Calculations on an atomically thin sheet of trigonal cobalt(II) fluorosulfate (CoS2O6F2) (No. 147) (2 layers) with SOGGA yield an E_vac − E_VBM of 5.83 eV.

With PBEsol, we obtain for a (010)-oriented monoclinic Pb4 S1 Se1 Te2 surface (No. 12) (4.4 Å film) an E_vac − E_VBM of 4.76 eV.

Calculations on Se on the S site (site 3 of 5) in a sheet of Hf3 S10 Ti2 (1 in 20) with HISS yield an E_vac − E_VBM of 7.09 eV.

Calculations on a (100) film of Rb2NbO3F (about 10 Å thick) with vdW-DF3-opt1 yield an E_vac − E_VBM of 3.97 eV.